Calculated properties

According to r²SCAN+rVV10, Ag2HgGeTe4 (space group I-4) has a calculated density of 6.55 g/cc, an energy relative to competing phases of 7 meV per atom and a cohesive energy of 2.73 eV/atom. At the r²SCAN+rVV10 level, Cu7Te4 (space group P-3m1) shows a calculated density of 7.50 g/cc, an energy relative to competing phases of -8 meV per atom, a cohesive energy of 3.61 eV/atom and a density of states at the Fermi energy of 0.27 per eV per atom. According to r²SCAN+rVV10, AlCa3Sb3 (space group Pnma) has a calculated density of 4.15 g/cc, an energy relative to competing phases of -12 meV per atom and a cohesive energy of 3.70 eV/atom. Measurements on it find a density of 4.14 g/cm³ (orthorhombic, calculated from X-ray cell). At the r²SCAN level, SrZn4Ge2 (space group Cmmm) shows a calculated density of 6.30 g/cc, an energy relative to competing phases of 66 meV per atom, a cohesive energy of 2.47 eV/atom and a density of states at the Fermi energy of 0.20 per eV per atom. According to GGA-PBEsol, La3Te2S (space group P-3m1) has a calculated density of 6.56 g/cc, an energy relative to competing phases of 20 meV per atom and a density of states at the Fermi energy of 0.68 per eV per atom. At the r²SCAN level, V2CuTe4 (space group C2/m) shows a calculated density of 6.78 g/cc, an energy relative to competing phases of 66 meV per atom, a cohesive energy of 3.59 eV/atom and a density of states at the Fermi energy of 0.36 per eV per atom. At the r²SCAN+U level, V9Sc7O24 (space group P1) shows a calculated density of 4.35 g/cc and an energy relative to competing phases of 13 meV per atom. According to GGA-PBEsol, TaTi (space group P4/nmm) has a calculated density of 11.08 g/cc, an energy relative to competing phases of 73 meV per atom and a density of states at the Fermi energy of 1.84 per eV per atom.